DFT results

Task: estimate the HSE06+D3 result for C₇H₄F₂Se (P2₁/m) (at 1 GPa).
Answer: first-shell Se bond distance (max.) 1.813 Å and dilatation ΔV/V -9.666 %

Task: estimate the HSE06 result for ZrSeTe (I212121) (-0.5% uniaxial strain along [010]).
Answer: first-shell Se bond distance (max.) 2.529 Å and mean transverse normal strain 0.102 %

Task: estimate the HSE06+D3 result for In₅GaSe₆ (Cm) (+1% biaxial strain in the (001) plane).
Answer: first-shell Se bond distance (max.) 2.667 Å and ε_⊥ (normal to the (001) plane) -0.743 %

Q: What does r²SCAN give for Cs₂SnPbSe₆ (P1) (+2% biaxial strain in the (001) plane)?
A: The first-shell Se bond distance (max.) is 2.855 Å.

Q: What does r²SCAN+D3(BJ) give for Se (C2/c) (-0.5% biaxial strain in the (001) plane)?
A: The first-shell Se bond distance (max.) is 2.367 Å and the ε_⊥ (normal to the (001) plane) is 0.354 %.

Task: estimate the PBEsol result for Zn₄SSe₂Te (Pmm2) (at 2 GPa).
Answer: first-shell Se bond distance (max.) 2.437 Å and dilatation ΔV/V -2.894 %

Q: What does HSE06 give for GaSe₂ (P1) (+0.8% uniaxial strain along [100])?
A: The first-shell Se bond distance (max.) is 2.503 Å.

Task: estimate the r²SCAN+D3(BJ) result for TaMo2Se6 (Cm) (-1.6% biaxial strain in the (001) plane).
Answer: first-shell Se bond distance (max.) 2.569 Å and ε_⊥ (normal to the (001) plane) 0.856 %

Q: What does HSE06+D3 give for TeSe (P1) (+1% uniaxial strain along [100])?
A: The first-shell Se bond distance (max.) is 2.593 Å.

Q: What does r²SCAN give for La₈Pd₂Se₂S₃O (C2/m) (at 1.5 GPa)?
A: The first-shell Se bond distance (max.) is 3.159 Å and the dilatation ΔV/V is -1.928 %.

Task: estimate the HSE06 result for Cd₃Zn₄SSe₆ (Cm) (-0.75% uniaxial strain along [010]).
Answer: first-shell Se bond distance (max.) 2.651 Å and mean transverse normal strain 0.230 %

Q: What does r²SCAN give for Ge₃Se₄ (C2/m) (+0.8% biaxial strain in the (010) plane)?
A: The first-shell Se bond distance (max.) is 2.841 Å and the ε_⊥ (normal to the (010) plane) is -0.504 %.

Task: estimate the r²SCAN+D3(BJ) result for Sn₂S₃Se (P1̄) (-3.6% biaxial strain in the (001) plane).
Answer: first-shell Se bond distance (max.) 2.702 Å and ε_⊥ (normal to the (001) plane) 1.687 %

Q: What does r²SCAN give for Hf₂SSeTe₂ (Pmm2) (at 1.5 GPa)?
A: The first-shell Se bond distance (max.) is 2.783 Å and the dilatation ΔV/V is -3.588 %.

Q: What does HSE06+D3 give for InSe (C2/m) (-1% uniaxial strain along [100])?
A: The first-shell Se bond distance (max.) is 2.672 Å and the mean transverse normal strain is 0.973 %.

Task: estimate the HSE06 result for Ga₂TeSe (Ima2) (+3% biaxial strain in the (001) plane).
Answer: first-shell Se bond distance (max.) 2.452 Å and ε_⊥ (normal to the (001) plane) -2.456 %